Calculated properties

crystal; symmetry; case; theory; calculated bandgap energy [eV]; observed
AlIn₃As₄; R3m; -; r²SCAN; 0.52; -
Zn₂CdMgO₄; Cmmm; -; HSE; 2.52; -
Ca₃AsF₃; P2₁/m; -; HSE; 1.47; -
Ir₄LuLaB₄N₂; Cmmm; -; HISS; 0.00; -
Zn₄S₃Te; R3m; -; r²SCAN; 0.71; -
PbBa₃SbSe₂Br; Immm; -; GGA-PBEsol; 0.00; -
Zn₂Hg₂CdS₅; R3m; using the MgHg₂Zn₂S₅ cell parameters; HSE; 1.56; -
Sn₂NiAuPd; P3m1; -; GGA-PBEsol; 0.00; -
Mg₂SiGeO₆; C2/m; -; evGW@r²SCAN; 7.17; -
AlCdSiN₃; P2₁; +3% (100) biaxial strain, out-of-plane dimension fixed; HSE; 2.98; -
SnMgO₃; P2₁/m; +3% (001) biaxial strain, out-of-plane dimension fixed; r²SCAN+D3(BJ); 2.21; SnMgO3 (phase not stated): optical gap = 3.38 eV (film, direct allowed, spray-deposited from 1:1 Mg:Sn solution, annealed at 500 C, Tauc plot)
Mo₂Ge; P3̄m1; -; MS2; 0.00; -
Rh2In2Sn; P-3m1; +3% biaxial strain in the (0001) plane; GGA-PBEsol; 0.00; -
Zn₄Au₃Pd; P4/mmm; -; HSE; 0.00; -
CdCN₂; R3̄m; uniaxially strained by +0.75% along [112̄0]; GGA-PBEsol; 2.28; -
Cd₂YPO₆; R3̄; -; GGA-PBEsol; 2.03; -